Calculated properties

Compound	Symmetry	System	Functional	Remark	Result
HgN2	C2/m	In substituting for Hg, 1 in 12	r²SCAN	-	unit-cell parameter a 3.318 angstrom; cell length b 5.930 angstrom; c 7.492 angstrom; mean distance between the dopant and its 10 nearest neighbours 3.387 angstrom; change in average atomic volume -7.920 %
trigonal HgSbP	P3m1, trigonal	(11-20) face, 9.6 Å slab	EV93	-	ionisation energy 3.7 eV
CsCl-type IrAl	-	point defect Li_{Al}, 1 out of 16	PBEsol	-	substitutional energy 0.1 eV
tetragonal Sr2Au2Bi	P4/mbm, tetragonal	-	r²SCAN	-	unit-cell parameter a 8.203 angstrom; c 4.261 angstrom
triclinic Zn2BiVO6	P-1, triclinic	point defect P_{O} (site 1 of 6), 1 out of 24	PBEsol	-	total spin magnetic moment of the cell 1 Bohr magnetons; highest spin moment of any atom 0.328 Bohr magnetons
hexagonal CaIrO3	P6322, hexagonal	-	PBEsol	-	electronic density of states near the Fermi level (within about 0.4 eV) 0.458 states/eV per atom
rhombohedral KLaS2	R-3m, rhombohedral	point defect Bi_{La}, 1 out of 7	r²SCAN	-	substitutional energy 5.1 eV
FeCo14Ge	P4/mmm	neutral Co vacancy (site 1 of 5), 32-atom cell	r²SCAN	-	mean outward NN displacement Δr around the defect -0.025 angstrom; maximum host-atom displacement Δr_max 0.029 angstrom
Sb2SSeTe	C2/m	sheet, 1 layer	HSE06+D3(BJ)	-	electron affinity (EA) 4.5 eV
orthorhombic TaIrGe	Pnma, orthorhombic	-	OFR2	-	electronic density of states near the Fermi level (within about 0.4 eV) 0.351 states/eV per atom
MgRh2Zn2	-	thin (100)-oriented layer, ~14 Å thick, indexed on the ordered crystal's axes, outermost Zn replaced by In	HSE06	-	electron work function 4.0 eV
tetragonal Mn2Ge	I4/mmm, tetragonal	-	r²SCAN	-	ΔEf -0.1 eV per atom
Y4CoPd	C2/c	(010) surface, 13.1 Å film	HSE06	-	electron work function 3.0 eV
orthorhombic BaGa2Ge2	Cmcm, orthorhombic	point defect V_{Ba}^{0}, 30 atoms per supercell	PBEsol	-	electronic density of states near the Fermi level (within about 0.4 eV) 0.247 states/eV per atom
cubic Zr4Co7Ge6	Im-3m, cubic	point defect Ge_{Co}^{0} (6-fold site), relative to the pure elements, supercell of 34 atoms	r²SCAN	-	formation enthalpy 3.3 eV
orthorhombic In4PAs3	Pmn21, orthorhombic	point defect V_{As}^{0} (site 2 of 3), relative to the pure elements, supercell of 32 atoms	PBEsol	doubtful	formation enthalpy 2.1 eV